Calculated properties

Q: What does r²SCAN+D4 give for SrMgO2 (space group Pnma) (remark: doubtful)?
A: The harmonic average of the effective mass of holes over crystal directions is 1.746 m_0.

Q: What does PBE give for Y₃In₂GaN₆ (space group P4mm) (remark: doubtful)?
A: The harmonic average of the effective mass of holes over crystal directions is 0.933 m_0.

Task: estimate the PBEsol result for SnSiO₄ (space group P2₁) (remark: doubtful).
Answer: harmonic average of the effective mass of holes over crystal directions 5.186 m_0

Task: estimate the PBE result for MgSiN₂ (magnesium silicon nitride) (space group R3m) (-3% (0001) biaxial strain) (remark: doubtful).
Answer: harmonic average of the effective mass of holes over crystal directions 0.858 m_0

Task: estimate the GLLB-SC result for Pb2Sn4SSe5 (space group Cm).
Answer: harmonic average of the effective mass of holes over crystal directions 0.143 m_0

Q: What does r2SCAN give for ZrSi₅C₆ (space group P3m1)?
A: The harmonic average of the effective mass of holes over crystal directions is 0.832 m_0.

Q: What does PBEsol give for In₃GaO₆ (space group R3) (-0.75% (0001) biaxial strain) (remark: doubtful)?
A: The harmonic average of the effective mass of holes over crystal directions is 1.579 m_0.

Task: estimate the PBEsol result for CdZnTiSe4 (space group I-4) (-3% biaxial strain in the (001) plane).
Answer: harmonic average of the effective mass of holes over crystal directions 0.610 m_0, E(ε) − E(0) 8.252 meV/atom and mean biaxial stress (tension positive) -1.705 GPa